{"formula": "A15 niobium-three-tin", "sg": "Pm-3n, #223", "case": "substitutional bismuth on the niobium site (Bi_Nb), 1 in 24", "xc": "DFT-PBEsol", "cell parameter a [Å]": 5.284, "avg. dopant–NN distance (14 neighbors) [Å]": 3.149, "volume change per atom [%]": 1.624}
{"formula": "hexagonal NbMnAs", "sg": "P-62m, #189", "case": "(10-10) slab, 22.3 Å film", "xc": "HSE12s", "remark": "not the ground state", "net magnetization [μB/atom]": 1.22}
{"formula": "NaAgCdSe2", "sg": "P3m1", "case": "(11-20) surface, 6.5 Å film", "xc": "vdW-DF-cx", "remark": "doubtful: it includes the strain energy of another functional's geometry", "specific surface energy [J/m²]": 0.52}
{"formula": "alpha-PbO", "sg": "P4/nmm", "xc": "evGW@r2SCAN", "theoretical largest gap near E_F [eV]": 1.741, "theoretical E_LUMO − E_HOMO [eV]": 1.741, "measured": "band gap = 1.92 eV (α-PbO litharge, tetragonal)"}
{"formula": "monoclinic Fe5C2", "sg": "C2/c, #15", "case": "(001) slab, 9.7 Å film", "xc": "MACE-MPA-0 (machine-learned potential)", "specific surface energy [J/m²]": 2.69}
{"formula": "Nb4Ru", "sg": "P-1", "case": "neutral H interstitial, 35-atom cell, Ru-rich", "xc": "DFT-HSE06", "remark": "doubtful: it includes the strain energy of another functional's geometry", "formation enthalpy [eV]": -0.28}
{"formula": "tetragonal Ta2NbSi2", "sg": "P4/mbm, #127", "case": "(100) slab, 13.4 Å film", "xc": "MS-B86bl", "electron work function [eV]": 4.27}
{"formula": "Mg2RhAl3", "sg": "R-3m", "case": "Ir substituting for Rh, 25% Ir", "xc": "DFT-HSE06", "near-Fermi-level density of states (DOS, window half-width ≈ 0.4 eV) [states/eV per atom]": 0.296}
{"formula": "hexagonal Zr4AuGaN2", "sg": "P-6m2, #187", "xc": "PET-OMAD-S (machine-learned potential)", "bulk modulus K [GPa]": 148}
{"formula": "Cs2SnBrCl3I2", "sg": "Fmm2", "xc": "DFT-PBEsol", "max. Γ phonon freq. (computed cell) [1/cm]": 272.4, "excess enthalpy over a mechanical mixture of I4/mmm Cs2SnBr4I2 and I4/mmm Cs2SnCl4I2 [meV per atom]": 1.775}
{"formula": "SrScP", "case": "(100)-oriented slab, about 10 Å thick (on the ordered crystal's own axes), with Y for the outermost Sc", "xc": "DFT-r2SCAN", "electron work function [eV]": 2.92}
{"formula": "tetragonal Ga4SnSb2Se", "sg": "I-42m, #121", "xc": "DFT-HSE06", "theoretical largest gap near E_F [eV]": 0.566, "theoretical E_LUMO − E_HOMO [eV]": 0.566}
{"formula": "In5SnAs3Te", "sg": "P1", "xc": "PET-OMat-S (machine-learned potential)", "bulk modulus K [GPa]": 40}
{"formula": "monoclinic Zn2ZrTi2SnO10", "sg": "Cm, #8", "xc": "DFT-HSE06", "average volume per atom [Å^3/atom]": 12.3}
{"formula": "tetragonal Mg8Hf3ZrPb4", "sg": "I4/mmm, #139", "xc": "PET-MAD-S 1.6 (machine-learned potential)", "average volume per atom [Å^3/atom]": 22.1}
{"formula": "hexagonal MgScGa", "sg": "P-62m, #189", "case": "(10-10) slab, 18.1 Å film", "xc": "DFT-HSE06", "theoretical bandgap [eV]": 0.00}